electron-impact ion-pair formation from gas-phase Rh(NH2) giving Rh⁺ + NH2⁻ by r2SCAN-D4//ωB97X-D3(BJ) (remark: not checked against measurements; an atom's spin-orbit lowering may be too small) → 0 K thermochemical threshold energy 9.75 eV